When Ga diffusion by exchange with a vacancy in cubic NiAl (space group Pm-3m, No. 221) (Al-substitutional, in a pair with V_Al, rich limits at Δμi = 0 or zero vacancy formation energy, whichever is reached first, without other compounds) is calculated with RPBE on r2SCAN geometries (remark: the same calculation in r2SCAN missed its lab check; an upper bound; diffusion in real samples may be far faster), the Ea for diffusion, equilibrium cv, Ni-rich is 2.45 eV and the Ea for diffusion, equilibrium cv, Al-rich is 3.49 eV.